Simulation summary

AlMe2Cl adsorbed on hydroxylated bixbyite In2O3(111), with 3.4 bridging OH per nm², adsorbed without dissociation, 0.56/nm²
functional: r²SCAN+rVV10
remark: at best metastable, as a reacted form is lower in r2SCAN+rVV10
shortest Cl(adsorbate)-In(surface) bond length: 2.69 Å
shortest Al(adsorbate)-O(surface) bond length: 1.81 Å
largest change in Al–Cl bond distance upon adsorption: 0.200 Å
largest change in Al–C bond distance upon adsorption: 0.034 Å